At the ωB97X-D3(BJ) level, gaseous [(TaCl5)2]⁻ (doublet, anion of: tantalum pentachloride dimer) shows a r(Ta-Ta) of 3.822 Å and a d_min(Ta–Cl) of 2.306 Å.